Computed values

Q: What does DFT (r2SCAN) give for intermetallic Hf5Ga4Pb (space group Cmcm)?
A: The compression modulus is 124 GPa.

Q: What does DFT-PBE give for RbOH·H2O (space group Cmc21)?
A: The magnetic moment per atom is 0.00 μB per atom.

Task: estimate the DFT (r2SCAN) result for intermetallic Zr3TiAl2 (space group P-6m2).
Answer: atomic volume 19.6 A^3/atom

Q: What does DFT-PBEsol give for the mercury gallium sulfide Hg3Ga6S11 (space group P1)?
A: The formation energy from the elements is -0.54 eV per atom.

Task: estimate the DFT (r2SCAN) result for tetragonal Ru2Si3.
Answer: formation energy from the elements -0.60 eV per atom

Task: estimate the DFT-PBE result for the yttrium copper beryllium silicide Y3Cu5Be2Si5 (space group Imm2).
Answer: atomic volume 15.3 A^3/atom

Q: What does r2SCAN+U give for the sodium cobalt oxide Na4Co5O9 (space group C2/m)?
A: The crystallographic density Dx is 5.10 g/cc, the E_compound − E_competing phases is 62 meV atom⁻¹ and the density of states at the Fermi level is 0.12 per eV per atom.

Q: What does DFT (r2SCAN) give for LaCrOTe2 (space group Pnma)?
A: The largest altermagnetic band splitting is 0.15 eV, the average AM spin splitting is 0.033 eV and the energy gain of the most stable altermagnetic configuration over the lowest non-altermagnetic one is 3.1 meV per magnetic atom.

Q: What does hybrid DFT (HSE06) give for TeBr (space group C2/m)?
A: The calculated E_gap is 1.35 eV.

Task: estimate the DFT (r2SCAN) result for the rubidium nickel oxide Rb3NiO3 (space group C2/m).
Answer: formation energy from the elements -1.29 eV per atom

Q: What does optB86b-vdW give for In2SiBr6 (space group Fm-3m)?
A: The atomic volume is 28.5 A^3/atom.

Q: What does DFT-PBE give for the zinc iridium fluoride ZnIrF7 (space group C2/m)?
A: The atomic volume is 17.9 A^3/atom.